Calculations on RhNi3Cu4 [I4/mmm] with PBEsol+SOC yield a magnetic moment of 0.2 μB/atom.
With HSE, we obtain for Ru$_3$Ni$_7$ [C2/m] a magnetic moment of 1.1 μB/atom.
Calculations on CoPt6In [P4/mmm] (+0.5% biaxial strain in the (001) plane) with r²SCAN (remark: not the ground state) yield a magnetic moment of 0.4 μB/atom.
Calculations on MnNF [Pmn2$_1$] (at a pressure of 4 GPa) with HSE yield a magnetic moment of 0.0 μB/atom.
With GGA-PBEsol, we obtain for Ce$_3$ZnN [P4/mmm] (in the La$_3$ZnN lattice) a magnetic moment of 0.2 μB/atom.
With GGA-PBEsol, we obtain for Co$_2$PtSiGe [Amm2] a magnetic moment of 0.0 μB/atom.
With r²SCAN, we obtain for CoPt$_2$Zn [P4mm] a magnetic moment of 0.5 μB/atom.
With r²SCAN, we obtain for CoSnO$_3$ [R-3] (uniaxial strain ∥ [0001]: -1%) a magnetic moment of 0.6 μB/atom.